Calculated properties

The (100) surface of NiAuSn3 (space group P21/c) (13.1 Å film) was studied in N12 (remark: doubtful: it includes the strain energy of another functional's geometry), where its surface energy σ equals 0.47 J m-2.